DFT results

crystal, case, theory, share of the assigned vibration in the band [%]
α-cristobalite SiO2(101) with a single-silanol density of 4.9 nm⁻², "band of the bend of OH bonded to Si (mixed with the motion of the slab's own bonds; the higher in wavenumber of 2 such; one mode per cell) at the reacting site before the step O-H* + Si(nPr)Cl3 → O-SiCl3* + C3H8, slab model with a cell area of 1.6 nm²", r2SCAN+rVV10, 71